Calculated properties

At the r²SCAN+rVV10 level, CsCe2Se5 [Cmcm] shows a magnetization M of 0.01 μB per atom.